Relaxed structures from a DFT study of these cases:
- B on Si's site with added H near the interface of HfO2 on Si(001)
- B on Si's site near the interface of HfO2 on Si(001)

They can include metastable forms and reference structures, such as a clean host or a free molecule. Learned potentials proposed many of the starting structures, and made any amorphous part.

A periodic cell (BH5Hf39O90Si103, charge +2), relaxed in r2SCAN:
238
Lattice="10.8885 0 0 0 10.8885 0 -0.3885 -0.5417 31.6355" pbc="T T T"
O 1.311 9.371 0.151
O 1.187 4.167 0.252
Si 7.634 8.385 0.402
Si 0.142 10.501 0.411
Si 5.342 10.699 0.424
Si 2.394 3.088 0.546
Si 10.86 5.203 0.641
Si 7.422 3.19 0.729
Si 5.81 4.986 0.731
Si 2.367 8.235 0.685
Si 1.217 1.337 1.678
Si 9.308 9.501 1.7
Si 6.508 1.348 1.828
Si 9.287 4.044 1.907
Si 3.952 4.13 1.93
Si 6.674 6.809 1.901
Si 3.903 9.513 1.877
Si 1.115 6.767 1.965
Si 7.989 0.006 3.105
Si 10.705 2.629 3.136
Si 2.534 0.04 3.17
Si 5.263 8.147 3.226
Si 10.608 8.175 3.201
Si 5.197 2.678 3.276
Si 2.565 5.471 3.269
Si 8.038 5.489 3.286
Si 9.329 1.337 4.53
Si 1.163 4.046 4.52
Si 6.64 9.546 4.522
Si 1.136 9.553 4.514
Si 3.849 1.344 4.624
Si 6.609 4.09 4.564
Si 3.888 6.838 4.618
Si 9.358 6.831 4.649
Si 5.268 -0.009 5.913
Si 10.675 0.001 5.911
Si 2.495 2.729 5.942
Si 7.985 2.723 5.898
Si 10.737 5.433 5.92
Si 5.251 5.453 5.94
Si 2.498 8.206 5.914
Si 7.961 8.2 5.936
Si 1.129 1.373 7.283
Si 6.614 1.371 7.276
Si 3.872 4.098 7.288
Si 9.344 4.091 7.259
Si 1.179 6.814 7.293
Si 6.606 6.838 7.288
Si 3.884 9.541 7.27
Si 9.323 9.546 7.296
Si 2.521 0.023 8.609
Si 5.241 2.735 8.629
Si 10.682 2.749 8.648
Si 7.989 5.468 8.604
Si 5.229 8.185 8.646
Si 10.685 8.178 8.638
Si 7.966 0.018 8.658
Si 2.539 5.466 8.668
Si 3.852 1.385 9.984
Si 9.321 1.399 10.008
Si 1.167 4.098 10.02
Si 6.613 4.128 9.951
Si 3.904 6.823 10.034
Si 9.331 6.812 9.998
Si 1.177 9.549 9.971
Si 6.573 9.558 10.016
Si 10.733 0.05 11.321
Si 7.942 2.787 11.327
Si 7.921 8.143 11.335
Si 5.193 0.054 11.365
Si 2.524 2.734 11.39
Si 5.279 5.443 11.369
Si 10.714 5.48 11.372
Si 2.529 8.208 11.353
Si 9.323 9.554 12.561
Si 6.501 1.514 12.68
Si 3.922 4.082 12.736
Si 9.319 4.123 12.693
Si 1.224 6.829 12.73
Si 3.842 9.579 12.747
Si 1.169 1.38 12.778
Si 6.593 6.795 12.779
Si 7.919 0.075 13.781
Si 10.67 8.232 13.944
Si 10.679 2.801 14.07
Si 8.005 5.431 14.133
Si 2.648 5.465 14.101
Si 5.172 8.176 14.08
Si 2.539 0.053 14.193
Si 5.201 2.796 14.251
Si 9.158 1.401 15.217
Si 6.615 9.657 15.169
Si 1.141 4.217 15.403
Si 9.445 6.832 15.371
Si 1.138 9.475 15.415
Si 6.658 4.161 15.639
Si 3.932 6.836 15.617
Si 3.9 1.34 15.678
Si 10.253 -0.262 16.379
Si 8.042 8.346 16.373
O 1.856 3.289 16.577
Si 0.28 5.96 16.715
Si 1.972 7.679 16.682
Si 5.523 0.027 16.792
Si 7.656 2.348 16.8
B 2.743 2.386 17.041
Si 5.808 5.999 16.965
O 6.842 7.419 17.173
O 9.167 9.524 17.157
O 6.619 1.163 17.326
O 10.498 0.64 17.903
H 9.991 1.482 17.866
H 8.461 2.792 17.976
O 5.036 9.902 18.017
H 2.159 8.12 18.081
O -0.037 5.443 18.215
O 2.744 2.149 18.393
O 5.666 5.881 18.595
Hf 5.922 7.976 19.188
O 7.722 8.918 19.279
Hf 9.245 10.152 19.27
O 1.676 10.316 19.417
Hf 1.156 1.427 19.55
O 3.869 7.872 19.626
O 10.627 2.799 19.663
Hf 3.664 9.989 19.706
O 8.141 0.832 19.846
O 6.008 3.231 19.755
O 8.592 6.117 19.841
Hf 10.146 4.816 19.961
O 4.521 0.963 20.108
Hf 4.12 3.097 20.328
O 10.136 8.694 20.251
O 2.577 4.439 20.513
Hf 6.871 4.926 20.5
O 10.547 0.348 20.717
O 8.565 3.726 20.69
O 5.473 9.526 20.657
O 6.558 7.118 20.841
Hf 6.383 0.519 20.876
O 2.168 1.905 21.132
O 4.873 5.032 21.165
Hf 3.325 6.53 21.174
Hf 8.467 7.785 21.204
Hf 9.227 1.946 21.386
O 0.412 5.232 21.515
Hf 0.846 9.533 21.491
O 1.531 7.605 21.581
O 2.907 10.045 21.595
O 7.653 9.844 21.816
O 7.296 1.824 22.155
O 4.22 2.756 22.323
Hf 1.696 3.769 22.32
O 9.18 6.281 22.401
O 4.377 7.595 22.384
O -0.172 2.758 22.513
O 6.968 4.858 22.545
O 5.282 0.254 22.706
Hf 3.257 0.771 22.797
O 10.178 8.672 22.779
Hf 5.715 8.947 22.852
O 3.055 5.356 22.961
Hf 0.202 6.709 23.017
O 1.071 -0.314 23.266
O 9.268 0.726 23.345
Hf 5.079 4.477 23.304
O 7.5 7.933 23.262
O 2.087 2.197 23.685
Hf 8.655 9.727 23.752
Hf 0.246 1.43 24.098
Hf 6.791 1.436 24.12
O 0.884 4.982 24.057
Hf 7.893 5.96 24.051
O 1.654 7.674 24.349
O 3.308 -0.344 24.508
O 6.107 3.228 24.485
O 5.784 5.984 24.525
O 6.781 10.29 24.456
O 9.967 6.62 24.836
O 5.015 8.555 24.79
Hf 2.653 5.948 24.986
O 3.728 4.2 25.121
O 8.595 4.388 25.216
Hf 1.664 9.51 25.321
O 5.115 1.286 25.55
O 0.29 2.817 25.538
O 8.042 1.467 25.739
O 8.98 9.58 25.699
O 0.747 0.353 25.797
Hf 10.556 4.755 25.789
O 7.697 7.018 25.858
Hf 4.78 10.235 25.951
Hf 5.727 7.213 26.156
Hf 4.416 2.943 26.46
O 3.694 6.814 26.494
O 1.448 5.624 26.559
Hf 9.459 7.725 26.605
Hf 7.813 3.257 26.835
O 0.406 8.633 26.771
O 3.068 9.461 26.821
O 5.959 4.177 26.915
O 6.26 9.167 27.057
Hf 8.045 -0.173 27.306
O 9.796 3.339 27.348
Hf 0.506 1.79 27.378
O 2.539 2.666 27.358
O 9.923 5.943 27.512
O 4.515 0.305 27.947
O 9.842 0.466 27.869
O 7.088 1.654 27.964
O 6.17 6.709 28.144
Hf 2.374 6.663 28.153
O 8.928 8.872 28.216
O 1.451 0.199 28.561
O 7.855 4.272 28.737
O 3.707 5.267 28.678
Hf -0.05 9.702 28.741
O 4.768 2.923 28.777
Hf 5.892 4.862 28.907
Hf 3.145 9.921 28.872
Hf 10.11 4.587 29.033
O 1.664 8.457 29.045
O 0.553 2.952 29.092
O 6.969 -0.463 29.192
Hf 2.525 3.61 29.173
O 1.226 5.354 29.183
O 4.384 8.393 29.213
Hf 6.376 8.463 29.218
Hf 5.673 1.141 29.293
O 7.505 7.353 30.513
O 10.193 10.266 30.525
O 4.41 -0.075 30.617
O 2.787 2.426 30.755
O 5.363 4.87 30.804
H 7.219 2.312 30.872
O 9.772 5.131 30.899
H 2.636 7.011 31.169
O 6.072 9.01 31.561

A periodic cell (BH5Hf39O90Si103, charge +2), relaxed in r2SCAN:
238
Lattice="10.8885 0 0 0 10.8885 0 -0.3885 -0.5417 31.6355" pbc="T T T"
O 1.31 9.366 0.144
O 1.194 4.166 0.243
Si 7.633 8.374 0.404
Si 0.143 10.497 0.417
Si 5.341 10.69 0.427
Si 2.392 3.079 0.551
Si 10.863 5.195 0.645
Si 7.42 3.184 0.727
Si 5.807 4.98 0.736
Si 2.365 8.229 0.681
Si 1.217 1.329 1.683
Si 9.308 9.492 1.7
Si 6.511 1.339 1.826
Si 9.289 4.033 1.906
Si 3.952 4.121 1.932
Si 6.675 6.801 1.904
Si 3.903 9.503 1.876
Si 1.117 6.76 1.964
Si 7.991 -0.002 3.105
Si 10.705 2.62 3.139
Si 2.536 0.031 3.171
Si 5.263 8.139 3.226
Si 10.61 8.167 3.2
Si 5.199 2.669 3.275
Si 2.566 5.463 3.27
Si 8.041 5.478 3.285
Si 9.331 1.326 4.533
Si 1.166 4.038 4.52
Si 1.139 9.544 4.512
Si 6.642 9.537 4.52
Si 3.853 1.334 4.622
Si 6.612 4.08 4.562
Si 3.891 6.828 4.619
Si 9.361 6.821 4.647
Si 5.271 -0.018 5.911
Si 10.68 -0.01 5.91
Si 2.499 2.72 5.938
Si 7.986 2.714 5.899
Si 5.255 5.443 5.938
Si 10.739 5.424 5.919
Si 2.501 8.197 5.913
Si 7.965 8.19 5.932
Si 1.136 1.362 7.28
Si 6.616 1.361 7.276
Si 3.876 4.086 7.285
Si 9.348 4.082 7.258
Si 1.182 6.804 7.292
Si 6.612 6.828 7.284
Si 3.888 9.533 7.268
Si 9.328 9.534 7.294
Si 2.53 0.016 8.609
Si 5.244 2.725 8.63
Si 10.686 2.736 8.641
Si 7.995 5.461 8.603
Si 5.235 8.175 8.639
Si 10.689 8.167 8.637
Si 7.97 0.007 8.653
Si 2.542 5.453 8.662
Si 6.622 4.117 9.948
Si 3.859 1.376 9.992
Si 9.324 1.388 10
Si 1.169 4.084 10.012
Si 3.912 6.809 10.021
Si 9.337 6.802 10.002
Si 1.182 9.542 9.964
Si 6.578 9.547 10.011
Si 10.735 0.041 11.314
Si 7.952 2.776 11.323
Si 7.926 8.139 11.336
Si 2.537 8.194 11.332
Si 5.212 0.046 11.367
Si 2.52 2.723 11.391
Si 5.284 5.431 11.361
Si 10.719 5.458 11.369
Si 9.327 9.553 12.561
Si 6.528 1.503 12.688
Si 3.927 4.072 12.727
Si 9.328 4.101 12.7
Si 1.234 6.815 12.707
Si 3.848 9.564 12.724
Si 1.156 1.374 12.779
Si 6.6 6.779 12.772
Si 7.968 0.098 13.812
Si 10.679 8.209 13.911
Si 10.669 2.78 14.104
Si 8.003 5.407 14.129
Si 2.66 5.468 14.086
Si 5.18 8.168 14.061
Si 2.525 0.02 14.158
Si 5.207 2.785 14.239
Si 6.644 9.637 15.134
Si 9.186 1.38 15.32
Si 9.455 6.815 15.342
Si 1.161 4.218 15.39
Si 1.113 9.461 15.379
Si 3.891 1.302 15.625
Si 6.657 4.139 15.645
Si 3.948 6.838 15.608
Si 8.078 8.347 16.347
Si 10.32 -0.256 16.499
O 1.92 3.316 16.557
Si 1.981 7.688 16.646
Si 5.511 -0.02 16.735
Si 0.294 5.962 16.694
Si 7.632 2.332 16.847
B 2.746 2.346 16.992
Si 5.831 6.009 16.951
O 9.156 9.483 17.148
O 6.879 7.426 17.168
O 6.533 1.16 17.354
O 10.64 0.408 17.987
H 8.353 2.81 18.049
H 2.156 8.157 18.041
O 5.005 9.871 17.985
O -0.037 5.457 18.2
O 2.72 2.066 18.336
O 5.692 5.918 18.591
H 5.062 1.293 18.983
Hf 5.969 7.993 19.159
Hf 9.308 10.198 19.234
O 7.721 8.969 19.302
Hf 1.087 1.392 19.45
O 1.68 10.255 19.512
O 3.86 7.836 19.616
O 5.916 3.327 19.661
Hf 3.635 9.856 19.667
O 4.688 1.001 19.836
O -0.204 2.852 19.788
O 8.581 6.163 19.838
O 8.162 0.846 19.859
Hf 10.133 4.857 19.937
O 10.134 8.727 20.274
Hf 4.064 3.197 20.363
O 2.54 4.516 20.496
Hf 6.841 4.959 20.461
O 8.528 3.751 20.626
O 10.551 0.382 20.739
O 5.439 9.524 20.652
O 6.546 7.143 20.839
Hf 6.495 0.424 20.933
O 2.225 1.912 21.042
O 4.847 5.052 21.174
Hf 3.286 6.535 21.188
Hf 8.461 7.812 21.195
Hf 9.244 2.001 21.356
O 0.377 5.279 21.513
Hf 0.865 9.574 21.485
O 1.532 7.64 21.6
O 2.977 10.09 21.582
O 7.635 9.845 21.844
O 7.317 1.831 22.151
O 4.24 2.755 22.309
Hf 1.628 3.781 22.291
O 9.163 6.318 22.413
O 4.355 7.581 22.404
O 6.95 4.886 22.525
O -0.221 2.8 22.559
O 5.261 0.284 22.659
Hf 3.227 0.791 22.822
O 10.177 8.712 22.811
Hf 5.67 8.939 22.876
O 3.024 5.336 22.96
Hf 0.182 6.745 23.031
O 1.117 -0.258 23.239
Hf 5.074 4.487 23.31
O 7.467 7.948 23.275
O 9.26 0.713 23.37
O 2.054 2.243 23.652
Hf 8.636 9.723 23.785
Hf 7.875 5.97 24.046
Hf 0.227 1.438 24.103
Hf 6.802 1.458 24.124
O 0.857 4.999 24.053
O 1.654 7.684 24.362
O 3.312 -0.32 24.529
O 6.13 3.25 24.464
O 5.768 5.994 24.529
O 6.734 10.312 24.456
O 9.954 6.639 24.847
O 4.987 8.562 24.805
Hf 2.636 5.938 24.986
O 3.727 4.198 25.13
O 8.583 4.401 25.22
Hf 1.672 9.51 25.345
O 0.29 2.822 25.546
O 5.115 1.318 25.556
O 8.943 9.587 25.725
O 0.734 0.351 25.79
O 8.033 1.476 25.75
Hf 10.541 4.76 25.79
O 7.681 7.023 25.863
Hf 4.791 10.259 25.96
Hf 5.711 7.219 26.168
Hf 4.397 2.95 26.489
O 3.68 6.808 26.495
O 1.434 5.622 26.561
Hf 9.441 7.725 26.62
Hf 7.802 3.266 26.842
O 0.39 8.642 26.77
O 3.074 9.464 26.828
O 5.948 4.181 26.919
O 6.253 9.173 27.065
Hf 8.037 -0.165 27.335
O 9.786 3.343 27.349
Hf 0.497 1.793 27.385
O 2.524 2.67 27.375
O 9.911 5.947 27.518
O 9.838 0.47 27.879
O 4.511 0.316 27.952
O 7.085 1.662 27.981
Hf 2.365 6.66 28.157
O 6.158 6.713 28.15
O 8.921 8.876 28.234
O 1.448 0.199 28.558
O 7.847 4.279 28.741
O 3.696 5.263 28.683
O 4.761 2.926 28.785
Hf -0.053 9.704 28.752
Hf 5.883 4.866 28.916
Hf 3.145 9.923 28.88
Hf 10.095 4.588 29.039
O 1.66 8.459 29.041
O 0.536 2.951 29.099
O 6.959 -0.46 29.205
Hf 2.507 3.612 29.191
O 1.214 5.354 29.186
O 4.376 8.391 29.216
Hf 6.37 8.463 29.233
Hf 5.667 1.149 29.31
O 7.5 7.342 30.512
O 10.192 10.273 30.531
O 4.406 -0.081 30.618
O 2.783 2.412 30.756
O 5.355 4.871 30.809
H 7.208 2.309 30.866
O 9.768 5.127 30.904
H 2.632 7.007 31.161
O 6.069 9 31.554

A periodic cell (BH5Hf39O90Si103, charge +2), relaxed in r2SCAN:
238
Lattice="10.8885 0 0 0 10.8885 0 -0.3885 -0.5417 31.6355" pbc="T T T"
O 1.32 9.374 0.149
O 1.2 4.172 0.247
Si 7.637 8.378 0.402
Si 0.148 10.5 0.42
Si 5.345 10.693 0.429
Si 2.397 3.084 0.553
Si 10.868 5.201 0.646
Si 7.428 3.189 0.727
Si 5.813 4.983 0.733
Si 2.373 8.235 0.686
Si 1.223 1.335 1.686
Si 9.313 9.496 1.702
Si 6.516 1.345 1.827
Si 9.295 4.039 1.909
Si 3.958 4.127 1.934
Si 6.68 6.805 1.902
Si 3.91 9.509 1.882
Si 1.123 6.766 1.967
Si 7.998 0.005 3.107
Si 10.713 2.628 3.142
Si 2.544 0.04 3.175
Si 5.273 8.146 3.229
Si 10.617 8.174 3.204
Si 5.207 2.676 3.277
Si 2.574 5.471 3.272
Si 8.048 5.487 3.287
Si 9.34 1.334 4.535
Si 1.174 4.046 4.524
Si 6.651 9.545 4.525
Si 1.146 9.552 4.516
Si 3.861 1.344 4.627
Si 6.62 4.089 4.565
Si 3.899 6.836 4.622
Si 9.368 6.829 4.651
Si 5.281 -0.008 5.917
Si 10.689 -0.001 5.915
Si 2.509 2.73 5.945
Si 7.997 2.724 5.901
Si 10.749 5.434 5.924
Si 5.265 5.453 5.943
Si 2.511 8.206 5.917
Si 7.975 8.2 5.938
Si 1.146 1.371 7.287
Si 6.628 1.373 7.28
Si 3.887 4.098 7.291
Si 9.357 4.091 7.262
Si 1.192 6.815 7.297
Si 6.621 6.838 7.29
Si 3.897 9.542 7.273
Si 9.337 9.545 7.3
Si 2.541 0.025 8.616
Si 5.258 2.739 8.636
Si 10.697 2.748 8.648
Si 8.006 5.471 8.608
Si 5.245 8.187 8.647
Si 10.701 8.18 8.642
Si 7.982 0.021 8.66
Si 2.555 5.467 8.669
Si 3.875 1.387 9.994
Si 9.337 1.4 10.011
Si 1.183 4.095 10.017
Si 6.632 4.134 9.958
Si 3.921 6.825 10.033
Si 9.349 6.813 10.004
Si 1.193 9.552 9.975
Si 6.588 9.563 10.016
Si -0.138 0.055 11.327
Si 7.962 2.79 11.331
Si 7.94 8.154 11.335
Si 5.222 0.059 11.378
Si 2.54 2.736 11.392
Si 5.296 5.451 11.374
Si 10.735 5.474 11.371
Si 2.548 8.21 11.35
Si 9.339 9.561 12.566
Si 6.537 1.518 12.698
Si 3.94 4.084 12.736
Si 9.344 4.117 12.699
Si 1.246 6.824 12.721
Si 3.857 9.584 12.746
Si 1.189 1.385 12.785
Si 6.611 6.812 12.778
Si 7.971 0.099 13.812
Si 10.692 8.224 13.923
Si 10.704 2.8 14.089
Si 8.022 5.439 14.117
Si 2.673 5.474 14.102
Si 5.193 8.196 14.084
Si 2.547 0.042 14.196
Si 5.214 2.799 14.254
Si 6.634 9.685 15.171
Si 9.245 1.372 15.277
Si 1.171 4.228 15.409
Si 9.459 6.839 15.351
Si 1.13 9.466 15.4
Si 6.68 4.172 15.62
Si 3.957 6.848 15.619
Si 3.908 1.335 15.681
Si 8.068 8.368 16.35
Si 10.326 -0.263 16.511
O 1.897 3.322 16.598
Si 0.296 5.976 16.702
Si 1.992 7.692 16.669
Si 5.548 0.051 16.811
Si 7.717 2.367 16.756
B 2.744 2.374 17.041
Si 5.847 6.026 16.954
O 6.874 7.447 17.173
O 9.145 9.498 17.158
O 6.614 1.238 17.343
O 10.62 0.416 17.997
H 8.418 2.865 17.971
H 2.168 8.149 18.066
O 5.073 9.918 18.051
O -0.038 5.461 18.206
O 2.714 2.099 18.393
O 5.711 5.925 18.596
H 6.369 2.641 18.999
Hf 5.929 8.014 19.168
Hf 9.258 10.222 19.245
O 7.699 8.974 19.324
Hf 1.034 1.39 19.454
O 5.913 3.314 19.521
O 1.688 10.286 19.549
O 3.864 7.875 19.629
Hf 3.671 10.002 19.737
O 10.63 2.848 19.785
O 8.587 6.182 19.843
O 8.088 0.865 19.859
Hf 10.121 4.852 19.931
O 4.601 0.972 20.089
O 10.126 8.744 20.248
Hf 3.974 3.051 20.334
O 2.509 4.431 20.493
Hf 6.867 5.045 20.478
O 8.472 3.755 20.581
O 10.502 0.387 20.742
O 5.433 9.484 20.717
O 6.553 7.141 20.847
Hf 6.401 0.419 20.945
O 2.162 1.895 21.061
O 4.847 4.947 21.073
Hf 3.291 6.518 21.147
Hf 8.473 7.847 21.209
Hf 9.189 1.998 21.36
O 0.364 5.263 21.504
Hf 0.858 9.551 21.479
O 1.525 7.612 21.582
O 2.952 10.029 21.651
O 7.629 9.834 21.861
O 7.258 1.852 22.135
O 4.194 2.739 22.303
Hf 1.609 3.762 22.297
O 9.146 6.304 22.407
O 4.38 7.5 22.391
O 6.93 4.917 22.503
O -0.26 2.791 22.556
O 5.27 0.247 22.749
Hf 3.232 0.776 22.817
O 10.142 8.683 22.775
O 3.023 5.319 22.927
Hf 5.667 8.9 22.882
Hf 0.17 6.727 23.019
O 1.059 -0.295 23.253
Hf 5.059 4.474 23.275
O 7.465 7.936 23.294
O 9.201 0.728 23.371
O 2.027 2.21 23.647
Hf 8.625 9.718 23.792
O 0.854 4.988 24.044
Hf 0.199 1.422 24.098
Hf 6.799 1.436 24.119
Hf 7.87 5.964 24.058
O 1.641 7.677 24.348
O 6.111 3.233 24.41
O 3.281 -0.299 24.549
O 5.762 5.974 24.527
O 6.753 10.29 24.508
O 9.945 6.625 24.841
O 4.958 8.554 24.796
Hf 2.634 5.932 24.964
O 3.717 4.186 25.107
O 8.573 4.386 25.219
Hf 1.656 9.504 25.342
O 0.278 2.809 25.54
O 5.125 1.316 25.57
O 8.97 9.577 25.727
O 0.71 0.341 25.792
O 8.03 1.472 25.759
Hf 10.536 4.747 25.786
O 7.675 7.016 25.868
Hf 4.783 10.254 25.955
Hf 5.7 7.209 26.162
Hf 4.382 2.945 26.479
O 1.431 5.612 26.542
O 3.671 6.794 26.482
Hf 9.441 7.715 26.621
O 0.395 8.618 26.777
O 3.067 9.448 26.828
Hf 7.801 3.253 26.851
O 5.944 4.161 26.905
O 6.236 9.155 27.062
Hf 8.032 -0.173 27.326
Hf 0.488 1.782 27.382
O 2.512 2.662 27.369
O 9.786 3.336 27.35
O 9.909 5.933 27.513
O 4.504 0.304 27.948
O 9.829 0.46 27.884
O 7.089 1.654 27.993
Hf 2.352 6.652 28.14
O 6.144 6.699 28.143
O 8.916 8.863 28.232
O 1.441 0.188 28.555
O 7.839 4.274 28.742
O 3.686 5.255 28.67
O 4.751 2.917 28.778
Hf -0.06 9.694 28.754
Hf 5.87 4.852 28.908
Hf 3.138 9.908 28.874
Hf 10.093 4.58 29.04
O 1.654 8.446 29.043
O 0.531 2.941 29.102
O 6.951 -0.473 29.193
Hf 2.499 3.604 29.186
O 1.207 5.346 29.175
O 4.374 8.385 29.223
Hf 6.365 8.451 29.225
Hf 5.659 1.137 29.304
O 7.5 7.343 30.511
O 10.193 10.267 30.534
O 4.407 -0.082 30.62
O 2.784 2.414 30.757
O 5.353 4.868 30.804
H 7.219 2.31 30.869
O 9.772 5.128 30.905
H 2.64 7.011 31.168
O 6.073 9.003 31.558

A periodic cell (BH5Hf39O90Si103, charge +2), relaxed in r2SCAN:
238
Lattice="10.8885 0 0 0 10.8885 0 -0.3885 -0.5417 31.6355" pbc="T T T"
O 1.236 4.16 0.231
O 1.347 9.355 0.153
Si 7.656 8.358 0.383
Si 0.171 10.473 0.428
Si 5.365 10.684 0.431
Si 2.42 3.055 0.538
Si 7.461 3.165 0.716
Si 5.838 4.955 0.735
Si 0.006 5.173 0.651
Si 2.401 8.21 0.675
Si 1.255 1.305 1.684
Si 9.34 9.457 1.697
Si 6.559 1.318 1.822
Si 9.331 3.999 1.909
Si 3.99 4.083 1.927
Si 6.718 6.776 1.894
Si 3.944 9.475 1.876
Si 1.162 6.734 1.962
Si 8.035 -0.032 3.103
Si 10.751 2.591 3.145
Si 2.581 0.004 3.168
Si 5.311 8.111 3.223
Si 10.654 8.137 3.197
Si 5.249 2.639 3.271
Si 2.612 5.431 3.265
Si 8.088 5.453 3.279
Si 9.384 1.287 4.533
Si 1.22 4.003 4.524
Si 1.189 9.51 4.509
Si 6.695 9.503 4.52
Si 3.911 1.298 4.616
Si 6.664 4.049 4.557
Si 3.945 6.79 4.615
Si 9.415 6.785 4.645
Si 5.327 -0.053 5.911
Si 10.737 -0.047 5.912
Si 2.565 2.682 5.936
Si 8.043 2.68 5.894
Si 5.313 5.407 5.937
Si 10.795 5.389 5.921
Si 2.556 8.16 5.908
Si 8.024 8.155 5.93
Si 1.21 1.317 7.275
Si 6.68 1.322 7.272
Si 3.944 4.045 7.287
Si 9.409 4.039 7.257
Si 1.244 6.765 7.293
Si 6.678 6.785 7.281
Si 3.95 9.49 7.264
Si 9.392 9.489 7.295
Si 2.594 -0.036 8.612
Si 8.038 -0.033 8.648
Si 5.318 2.686 8.633
Si 10.77 2.698 8.627
Si 8.062 5.419 8.605
Si 5.301 8.131 8.632
Si 10.755 8.123 8.644
Si 2.609 5.412 8.662
Si 3.93 1.329 9.983
Si 9.424 1.338 9.975
Si 1.242 4.042 10.017
Si 6.698 4.074 9.96
Si 9.412 6.747 10.009
Si 3.983 6.766 10.017
Si 1.256 9.484 9.981
Si 6.652 9.496 10
Si -0.078 -0.007 11.32
Si 5.283 -0.008 11.349
Si 8.087 2.739 11.294
Si 8 8.089 11.33
Si 2.598 2.674 11.386
Si -0.085 5.415 11.39
Si 5.348 5.393 11.365
Si 2.608 8.122 11.354
Si 6.672 1.435 12.599
Si 9.416 9.481 12.561
Si 3.994 4.025 12.728
Si 9.437 4.044 12.73
Si 3.926 9.506 12.721
Si 1.238 1.328 12.78
Si 1.329 6.734 12.764
Si 6.674 6.739 12.772
Si 8.04 0.018 13.787
Si -0.122 8.158 13.94
Si -0.091 2.733 14.149
Si 5.399 2.738 14.107
Si 8.09 5.375 14.121
Si 5.248 8.118 14.07
Si 2.597 -0.041 14.154
Si 2.714 5.34 14.177
Si 6.722 9.579 15.144
Si 9.284 1.301 15.259
Si 4.141 1.231 15.431
Si 9.543 6.752 15.363
Si 1.178 9.421 15.433
Si 1.298 4.043 15.591
Si 6.736 4.115 15.618
Si 4.003 6.786 15.614
Si 8.14 8.278 16.359
O 3.479 2.285 16.515
Si 10.339 10.573 16.532
Si 7.756 2.298 16.745
Si 0.357 5.862 16.735
Si 2.031 7.616 16.669
Si 5.623 -0.04 16.76
B 2.346 2.868 16.956
Si 5.877 5.99 16.957
O 6.917 7.398 17.18
O 9.172 9.434 17.178
O 6.66 1.155 17.323
O 10.543 0.428 18.004
H 8.453 2.789 17.964
O 5.047 9.892 18.011
H 2.198 8.075 18.068
O 2.039 2.639 18.257
O -0.064 5.466 18.255
O 5.686 5.934 18.601
H 6.287 2.705 18.992
Hf 5.878 8.039 19.143
Hf 9.18 10.264 19.249
O 7.635 9.005 19.317
Hf 0.914 1.471 19.454
O 1.641 10.379 19.51
O 5.845 3.354 19.553
O 3.818 7.902 19.632
Hf 3.608 10.033 19.705
O 8.005 0.908 19.873
O 10.476 2.879 19.854
O 8.514 6.233 19.851
O 4.489 1.041 19.989
Hf 10.035 4.899 19.965
O 10.057 8.789 20.253
Hf 3.907 3.135 20.385
O 2.452 4.524 20.538
Hf 6.797 5.097 20.493
O 8.376 3.812 20.621
O 5.369 9.549 20.69
O 10.411 0.418 20.754
Hf 6.3 0.49 20.925
O 6.478 7.201 20.855
O 2.106 1.98 21.029
O 4.787 5.003 21.102
Hf 3.222 6.58 21.164
Hf 8.396 7.903 21.212
Hf 9.104 2.04 21.381
O 0.288 5.32 21.526
Hf 0.789 9.616 21.462
O 1.458 7.67 21.587
O 2.884 10.077 21.615
O 7.544 9.892 21.859
O 7.162 1.9 22.143
O 4.147 2.78 22.319
Hf 1.532 3.831 22.319
O 9.083 6.37 22.414
O 4.312 7.567 22.405
O 6.865 4.975 22.528
O 10.554 2.849 22.576
O 5.177 0.289 22.726
Hf 3.14 0.806 22.819
O 10.089 8.754 22.787
Hf 5.605 8.962 22.875
O 2.969 5.376 22.952
Hf 0.106 6.795 23.029
O 1.018 -0.212 23.218
Hf 4.999 4.532 23.301
O 7.404 7.994 23.299
O 9.132 0.783 23.372
O 1.963 2.266 23.639
Hf 8.556 9.771 23.792
Hf 0.134 1.477 24.098
Hf 6.727 1.488 24.125
O 0.796 5.048 24.054
Hf 7.812 6.019 24.067
O 6.042 3.284 24.441
O 1.583 7.734 24.359
O 5.702 6.027 24.544
O 6.676 10.346 24.498
O 3.22 -0.258 24.551
O 9.888 6.678 24.849
O 4.904 8.601 24.803
Hf 2.578 5.988 24.978
O 3.657 4.242 25.125
O 8.522 4.436 25.223
Hf 1.606 9.548 25.362
O 0.235 2.858 25.544
O 5.061 1.358 25.575
O 8.901 9.622 25.726
O 0.647 0.381 25.782
O 7.972 1.519 25.756
Hf 10.483 4.795 25.794
O 7.617 7.062 25.876
Hf 4.732 10.297 25.961
Hf 5.643 7.261 26.174
Hf 4.342 2.997 26.484
O 3.619 6.838 26.5
O 1.376 5.661 26.554
Hf 9.38 7.758 26.628
O 0.334 8.668 26.787
O 3.02 9.49 26.836
Hf 7.754 3.296 26.853
O 5.904 4.213 26.912
O 6.191 9.206 27.065
Hf 7.983 -0.126 27.334
Hf 0.446 1.822 27.383
O 2.468 2.705 27.374
O 9.74 3.376 27.352
O 9.855 5.978 27.521
O 9.784 0.502 27.893
O 4.458 0.34 27.963
O 7.041 1.698 27.996
O 6.1 6.742 28.149
Hf 2.306 6.679 28.159
O 8.858 8.908 28.238
O 1.402 0.222 28.546
O 7.8 4.312 28.748
O 3.643 5.288 28.695
Hf -0.097 9.732 28.744
O 4.712 2.957 28.766
Hf 5.832 4.894 28.913
Hf 3.104 9.939 28.891
Hf 10.044 4.612 29.045
O 1.62 8.479 29.043
O 0.485 2.97 29.106
O 6.913 -0.426 29.199
Hf 2.457 3.628 29.196
O 1.158 5.373 29.182
O 4.354 8.432 29.231
Hf 6.35 8.489 29.233
Hf 5.614 1.178 29.314
O 7.499 7.339 30.483
O 10.198 10.253 30.55
O 4.405 -0.068 30.643
O 2.782 2.389 30.727
O 5.343 4.859 30.813
H 7.248 2.293 30.857
O 9.766 5.111 30.929
H 2.657 6.997 31.144
O 6.091 8.994 31.544
